First-principles data

Within r2SCAN+rVV10, the O9 Tl1 V3(1 1 -2) surface [Cc] (remark: may be polar) is found to have a surface energy of 0.66 J/m².

Within r2SCAN, IrV2O6 [P21/c] is found to have a shear modulus of 95 GPa and a Young's modulus of 248 GPa.

Within r2SCAN, La1 N3 Sr1 Ti1 [P4/nmm] is found to have an energy of formation of -1.57 eV per atom.

the Be2 Ca1 Zn9(1 1 0) surface [I41/amd] was studied in r2SCAN, where its work function equals 3.93 eV.